DFT results

HfZrSbP (space group #186); r2SCAN; volume per atom 20.9 A^3/atom
Pb2CdSnCl8 (space group #10); r²SCAN+rVV10; volume per atom 29.3 A^3/atom
Ti12Sb3Te (space group Pmmm); r2SCAN; volume per atom 17.8 A^3/atom
La4RuPd2 (space group #12); r2SCAN; volume per atom 28.2 A^3/atom
Ba6As3N (space group #148); r²SCAN+rVV10; volume per atom 38.0 A^3/atom
Sr3RhPd (space group #14); r2SCAN; volume per atom 31.3 A^3/atom
CuZnS2 (space group #160); r2SCAN; volume per atom 18.4 A^3/atom
CdGaBrCl4 (space group C2/m); r²SCAN+rVV10; volume per atom 33.9 A^3/atom
CeCuAl3 (space group #107); r2SCAN; volume per atom 19.0 A^3/atom
FeNiRh (space group #107); r2SCAN; volume per atom 12.5 A^3/atom
TiNi2ZnAl4 (space group #139); r2SCAN; volume per atom 13.5 A^3/atom
LaMg6Zn6 (space group Immm); r2SCAN; volume per atom 18.8 A^3/atom